Q: What does HSE give for orthorhombic Ca3Al2Si2 (010) (space group Immm) (t_film = 6.7 Å) (remark: doubtful: it includes the strain energy of another functional's geometry)?
A: The surface energy per unit area is 0.97 J m⁻².

Task: estimate the DFT-LDA result for tetragonal NbIr2 (space group I41/amd) (remark: doubtful: it includes the strain energy of another functional's geometry).
Answer: formation energy per atom -0.58 eV atom⁻¹

Task: estimate the r²SCAN result for the (010) surface of La3Ag3In (space group P-1) (11.2 Å film).
Answer: surface energy per unit area 0.73 J m⁻²

Task: estimate the GGA-PBEsol result for Re at the Pt position (10-fold site) in orthorhombic Pt3Ge2 (space group Cmcm) (16.7% Re substitution).
Answer: near-Fermi-level density of states (DOS, window half-width ≈ 0.4 eV) 0.486 states/eV per atom